{"formula": "ordered Ta₀.₅Nb₀.₅N", "sg": "Imm2", "case": "-1% (001) biaxial strain", "xc": "PET-OMAD-S+D3(BJ) (machine-learned potential)", "average volume per atom [Å^3/atom]": 10.3}
{"formula": "Cd3ZnSe4", "sg": "P-43m", "xc": "Stillinger-Weber (force field)", "average volume per atom [Å^3/atom]": 26.4}